[r²SCAN+rVV10] Si(100)-(2×1), with one NH2 and one H on each dimer, and every NH2 on the same side of the row, band of the antisymmetric N-H stretch of NH2 bonded to Si (the higher in wavenumber of 2 such; one mode per cell) at the reacting site after the step N-H* + MoO2Cl2 → N-MoO2Cl* + HCl, 1.2 nm² cell (remark: not checked against measurements; this method's intensities are noisy on Si and Ge, and weak ones by twofold or more; the product may have lower forms): absolute IR intensity A per cell (E-field perpendicular to the surface) = 0.7 km/mol
[DFT (PBEsol)] a-SiO₂ surface at a coverage of 4.1 OH/nm², band of the rock of CH3 bonded to C (mixed with the C-C stretch of CH2 bonded to C and Si; skeletal bend at Si bonded to C and three O; the lower in wavenumber of 2 such; one mode per cell) at the reacting site after the step O-H* + Si(nPr)(OMe)3 → O-Si(nPr)(OMe)2* + MeOH, 1.5 nm² per periodic cell (remark: not checked against measurements; one small patch, and a learned potential made the glass; the product may have lower forms): absolute IR intensity A per cell (E-field perpendicular to the surface) = 2.3 km/mol